Calculated properties

Within ωB97X-D3(BJ), the reactant-complex minimum on the gas-phase potential energy surface for the addition WO2Cl2 + HCHO → W(HCOO)(OH)Cl2 (singlet spin state) is found to have an entropy relative to the separated reactants at 298 K and 1 bar of -148.3 J/(mol K), a W···O separation in the additional bonding contact between the reactants of 2.51 angstrom, a Mayer bond index of the additional W–O bond joining the two reactants of 0.18 and a net Hirshfeld charge on the first reactant moiety of -0.17 e. Within rev-vdW-DF2, Si2Cl6(ads) on TiN(111) with oxygen termination (1 ML, next nitrogen sites) and an H:O ratio of 1:3 in the terminating layer, H being bound to O (adsorbed without dissociation, 1.08/nm²) (remark: not checked against measurements; an idealized termination) is found to have an energy of adsorption, negative when adsorption is favorable of -0.61 eV. Al on Hf's site in a stack of monoclinic HfO2(010) between Mo(110) electrodes with 5.6 more O per nm² (3.3 Å from the electrode's outer plane at interface 1, in the monoclinic HfO2, at a site bonded to 7 O, 9.4×10¹³ per cm²) was studied in HSE06 hybrid DFT (remark: one site in one model; includes another atom's leaving its site; only its sign was checked against measurements), where its shift of the metal/oxide barrier for electrons (positive toward higher effective work function) equals 0.05 eV. Within r2SCAN+rVV10, the reaction O-H* + Ru(EtCp)(dmpd) → O-Ru(EtCp)* + Hdmpd (Ru(EtCp)(dmpd) = (2,4-dimethylpentadienyl)(ethylcyclopentadienyl)ruthenium) on amorphous SiO2 with 4.1 OH/nm² (simulation cell cross-section 1.45 nm²) (remark: this method missed its lab check on barriers; an approximate top, which may be no true saddle; one patch of a glass that a learned potential made; the slab has a lower form) is found to have a ΔE‡ (from the adsorbed state) of 0.69 eV and a transition-state energy relative to the separated reactants of -0.56 eV.